Simulation summary

Calculations on ZnMo3N6 in R3m with r²SCAN yield a net spin moment of 0.0 μ_B/atom.
Calculations on Sc2IrO5 in Cc with HSE yield a net spin moment of 0.0 μ_B/atom.
With r²SCAN, we obtain for Cu₃VO₆ (copper vanadium oxide) in P-1, #2 a net spin moment of 0.1 μ_B/atom.
With LAK, we obtain for barium disilicide in P2₁/m, #11 a net spin moment of 0.0 μ_B/atom.
Calculations on ZnAl₂SnO₆ (zinc aluminum tin oxide) in Cm, #8 with r2SCAN+rVV10 yield a net spin moment of 0.0 μ_B/atom.
Calculations on intermetallic Zr₂Pb in I4/mmm, #139 with r2SCAN+rVV10 yield a net spin moment of 0.0 μ_B/atom.
Calculations on Ba₂SrFeN₃ (barium strontium iron nitride) in R-3, #148 with r²SCAN yield a net spin moment of 0.0 μ_B/atom.
With HSE, we obtain for As2 B1 Mn1 O8 in C2, #5 (remark: the magnetic order is undecided) a net spin moment of 0.0 μ_B/atom.
Calculations on intermetallic TiVSn in P6₃/mcm, #193 with r²SCAN yield a net spin moment of 0.0 μ_B/atom.
With r2SCAN+rVV10, we obtain for IrTa₂O₇ (iridium tantalum oxide) in C2/c, #15 a net spin moment of 0.0 μ_B/atom.
Calculations on B1 Ir5 Ru1 Sc1 Sn1 in Imm2, #44 with r²SCAN yield a net spin moment of 0.0 μ_B/atom.
With r2SCAN+rVV10, we obtain for Ni₃PdSb₃ (nickel palladium antimonide) in Pbcm, #57 a net spin moment of 0.0 μ_B/atom.